Ag2Cu2TiTe4 (space group I-42m), -0.75% biaxial strain in the (001) plane by r2SCAN0 => volume 26.6 Å³ per atom